r²SCAN + SOC run on Cu3STe3V (space group R3m), p-type carriers (remark: The undoped crystal's own electrons and holes change the coefficient by 10 μV/K or more up to 10¹⁸ per cm³ at 600 K and up to 10¹⁹ at 900 K, and the second set's often at heavier doping and lower temperature too. Those values hang on the gap, and on giving electrons and holes the same relaxation time. r2SCAN usually makes a gap too narrow. HSE06 gives these bands a gap of 0.99 eV) finished: Seebeck coefficient at 900 K and a carrier concentration of 1e+18 cm⁻³ = 258 uV/K, Seebeck coefficient at 900 K and a carrier concentration of 1e+19 cm⁻³ = 292 uV/K, Seebeck coefficient at 900 K and a carrier concentration of 1e+20 cm⁻³ = 207 uV/K, Seebeck coefficient at 900 K and a carrier concentration of 1e+21 cm⁻³ = 113 uV/K
HSE06 + SOC run on Sr2(SeO4)F2 (space group C2/c), holes finished: Seebeck coefficient at 900 K and a carrier concentration of 1e+18 cm⁻³ = 758 uV/K, Seebeck coefficient at 900 K and a carrier concentration of 1e+19 cm⁻³ = 559 uV/K, Seebeck coefficient at 900 K and a carrier concentration of 1e+20 cm⁻³ = 361 uV/K, Seebeck coefficient at 900 K and a carrier concentration of 1e+21 cm⁻³ = 163 uV/K
r²SCAN + SOC run on LiNb3O8 (space group Cmcm), conduction-band electrons finished: Seebeck coefficient at 900 K and a carrier concentration of 1e+18 cm⁻³ = -691 uV/K, Seebeck coefficient at 900 K and a carrier concentration of 1e+19 cm⁻³ = -492 uV/K, Seebeck coefficient at 900 K and a carrier concentration of 1e+20 cm⁻³ = -295 uV/K, Seebeck coefficient at 900 K and a carrier concentration of 1e+21 cm⁻³ = -101 uV/K
HSE06 run on CsNdS2 (space group R-3m), conduction-band electrons finished: Seebeck coefficient at 900 K and a carrier concentration of 1e+18 cm⁻³ = -662 uV/K, Seebeck coefficient at 900 K and a carrier concentration of 1e+19 cm⁻³ = -464 uV/K, Seebeck coefficient at 900 K and a carrier concentration of 1e+20 cm⁻³ = -269 uV/K, Seebeck coefficient at 900 K and a carrier concentration of 1e+21 cm⁻³ = -104 uV/K